Calculated properties

1. C6H3F3 in No. 15, under 1 GPa: HSE06+D3 longest distance from H to its first shell of neighbours 1.080 Å, change in volume -7.362 %
2. C3HClTe3 in P21/c, at 2 GPa: r2SCAN+D3(BJ) longest distance from H to its first shell of neighbours 1.082 Å, change in volume -10.36 %
3. C9H5N in P-1, -1.5% biaxial strain in the (010) plane: r2SCAN+D3(BJ) longest distance from H to its first shell of neighbours 1.086 Å, strain normal to the (010) plane 0.447 %
4. C30H12O4 in No. 2, under 8 GPa: HSE06+D3 longest distance from H to its first shell of neighbours 1.079 Å, change in volume -21.93 %
5. C14H14N4O6 in No. 2, under 3 GPa: r2SCAN+D3(BJ) longest distance from H to its first shell of neighbours 1.099 Å, change in volume -10.48 %
6. C20H20F6O4PS12 in No. 2, uniaxially strained by -1.5% along [010]: r2SCAN+D3(BJ) longest distance from H to its first shell of neighbours 1.096 Å
7. C2H6Cl2SO in No. 4, under 4 GPa: r2SCAN+D3(BJ) longest distance from H to its first shell of neighbours 1.087 Å, change in volume -18.42 %
8. C8H4N2S2 in P21/c, at 4 GPa: r2SCAN+D3(BJ) longest distance from H to its first shell of neighbours 1.079 Å, change in volume -15.17 %
9. C18H12N4 in No. 2, biaxial ε∥ = +1.5%, (001) plane: HSE06+D3 longest distance from H to its first shell of neighbours 1.094 Å
10. oxammite (C2H10N2O5), biaxial ε∥ = +0.8%, (100) plane: HSE06+D3 longest distance from H to its first shell of neighbours 1.035 Å, strain normal to the (100) plane -0.593 %
11. C16H6S6 in No. 15, under 1.5 GPa: r2SCAN+D3(BJ) longest distance from H to its first shell of neighbours 1.081 Å, change in volume -7.896 %
12. C20H17N3O3 in P1: HSE06+D3 longest distance from H to its first shell of neighbours 1.094 Å
13. C3H6MoN2O6 in No. 11, under 1.5 GPa: r2SCAN+rVV10 longest distance from H to its first shell of neighbours 1.076 Å, change in volume -6.002 %
14. C12H4I4O2S4 in P-1, at 4.5 GPa: r2SCAN+D3(BJ) longest distance from H to its first shell of neighbours 1.076 Å, change in volume -16.31 %
15. C20H10N4S2 in No. 2, under 3 GPa: r2SCAN+D3(BJ) longest distance from H to its first shell of neighbours 1.081 Å, change in volume -13.19 %
16. H4MnO2Cl2 in C2/m, -1.5% uniaxial strain along [001]: r2SCAN (remark: not the ground state) longest distance from H to its first shell of neighbours 0.976 Å, mean transverse strain 0.445 %
17. C15H15N3O2 in No. 2: rVV10 longest distance from H to its first shell of neighbours 1.102 Å
18. C10H2Cl2O2S2 in No. 14, under 8 GPa: r2SCAN+D3(BJ) longest distance from H to its first shell of neighbours 1.074 Å, change in volume -22.27 %
19. H11 Na2 O8 P1 in No. 31, uniaxially strained by +1.5% along [100]: r2SCAN+D3(BJ) longest distance from H to its first shell of neighbours 1.411 Å, mean transverse strain -0.405 %
20. C8H10N14O4 in P-1, +2% biaxial strain in the (001) plane: HSE06+D3 longest distance from H to its first shell of neighbours 1.084 Å
21. n-butane (C4H10), under 2 GPa: HSE06+D3 longest distance from H to its first shell of neighbours 1.095 Å, change in volume -14.28 %
22. C10H14MgN4O8 in No. 2, biaxial ε∥ = +1.5%, (001) plane: HSE06+D3 longest distance from H to its first shell of neighbours 1.084 Å
23. CH7N7O4 in Pc, at 4 GPa: r2SCAN+D3(BJ) longest distance from H to its first shell of neighbours 1.016 Å, change in volume -13.36 %
24. C14H12Br4 in No. 2, under 0.5 GPa: HSE06+D3 longest distance from H to its first shell of neighbours 1.086 Å, change in volume -4.460 %
25. C8H6S2 in No. 14, uniaxially strained by +1.5% along [001]: HSE06+D3 longest distance from H to its first shell of neighbours 1.082 Å, mean transverse strain -0.640 %
26. C2H7ClN4O5 in No. 14, under 2 GPa: r2SCAN+D3(BJ) longest distance from H to its first shell of neighbours 1.023 Å, change in volume -7.508 %
27. C16H20S2 in No. 2, under 1 GPa: r2SCAN+D3(BJ) longest distance from H to its first shell of neighbours 1.093 Å, change in volume -6.799 %
28. C8H6I4 in No. 2, under 4.5 GPa: r2SCAN+D3(BJ) longest distance from H to its first shell of neighbours 1.083 Å, change in volume -18.51 %
29. C6H8N10O10 in No. 2, biaxial ε∥ = +0.8%, (010) plane: HSE06+D3 longest distance from H to its first shell of neighbours 1.028 Å, strain normal to the (010) plane -0.515 %
30. C28H22O2S4 in No. 14, under 1 GPa: r2SCAN+D3(BJ) longest distance from H to its first shell of neighbours 1.090 Å